{"compound": "reaction ReO2(NH2)(g) + e⁻ → ReO(NH2)⁺(g) + O(g) + 2e⁻", "method": "B2GP-PLYP-D3(BJ)//ωB97X-D3(BJ)", "remark": "not checked against measurements", "thermochemical threshold at 0 K [eV]": 15.34}
{"compound": "gas-phase dissociative ionization e⁻ + dmap → (CH3)2NCH2CHCH3 + O⁺ + 2 e⁻", "system": "parent molecule: 1-dimethylamino-2-propoxyl radical", "method": "CCSD(T)//ωB97X-D3(BJ)", "remark": "not checked against measurements", "thermochemical threshold at 0 K [eV]": 17.46}